DFT results

Fe4Pt3Pd2 (space group C2/m) by PBEsol -> ΔH_f -0.13 eV/atom
Pt3Ba8S (space group R-3m, no. 166) by mBEEF (remark: doubtful: it includes the strain energy of another functional's geometry) -> ΔH_f -0.91 eV/atom
SnSiGe2 (space group P-3m1, no. 164), (10-10) surface plane, hydrogen-terminated film, 10.7 Å thick by r2SCAN -> computed smallest valence-to-conduction band gap at the same k-point 0.560 eV
TaW2SnS8 (space group Imm2), neutral F interstitial, 24-atom cell, from the pure elements by PET-MAD-S 1.6 (machine-learned potential) (remark: doubtful: it includes the strain energy of another functional's geometry) -> defect formation enthalpy ΔH_f -0.93 eV
Ba3Rh2BiO9 (space group P-3m1), neutral Bi interstitial, 30-atom cell by HSE06 -> computed largest spacing between adjacent energy levels near the Fermi level 0.280 eV, computed HOMO-LUMO gap 0.000 eV, net spin magnetic moment per cell 3 μB, largest on-site spin moment 0.796 μB
Bi2Ca2TeSe3Br2 (space group Cm, no. 8) by TM (remark: doubtful: it includes the strain energy of another functional's geometry) -> ΔH_f -1.23 eV/atom
Zr3O, (11-20) slab, around 11 angstroms thick, outermost zirconium swapped out for titanium by MVS -> D(E) averaged from about 0.2 eV below to about 0.2 eV above E_F 0.676 states/eV per atom, spin polarisation near the Fermi level 18.68 %, largest on-site spin moment 1.177 μB
In2Pd (space group Fddd, no. 70), (0 1 0) surface plane, film thickness 7.4 Å by WC -> E_vac − E_F 4.04 eV